Calculated properties

With r2SCAN+U+rVV10, we obtain for Cs3KV2Br9 (C2/m) a volume of 33.1 Å³ per atom.